Calculated properties

Crystal & Space group & Case & Theory & Result \\
\hline
Th4Ge3N2 & C2/m, No. 12 & (100) slab & r2SCAN+rVV10 & surface energy σ 1.31 J m⁻² \\
In3GaO6 & R-3, No. 148 & without spin polarization & r2SCAN & V/N 12.2 A^3/atom \\
M'-YTaO4 & P2/c & neutral O vacancy & r2SCAN & M_tot(with vacancy) − M_tot(pristine) 0.00 Bohr magnetons \\
RbNbSBr4 & C2, No. 5 & - & HSE06+D3 & theoretical minimum direct band gap 2.73 eV; theoretical electronic band gap E_g with SOC included 2.52 eV; mass density 4.23 g/cm³; energy relative to the most stable decomposition products 63 meV per atom \\
Zr3Si2 & P4/mbm, No. 127 & (001) slab & learned potential, on a structure that it relaxed and DFT didn't & CO adsorption energy E_ads by machine-learned force field (MLFF-optimised geometry, not re-optimised with DFT) -3.56 eV \\
BeGeN2 & C222 & - & r2SCAN & static relative permittivity ε_r screening a point charge 9.2 \\
KPbVO4 & Pnma, No. 62 & neutral O vacancy & r2SCAN & M_tot(with vacancy) − M_tot(pristine) 0.00 Bohr magnetons \\
Cu16Cd7SnSi8S32 & Cm, No. 8 & (110) slab & r2SCAN & surface energy σ 0.26 J m⁻² \\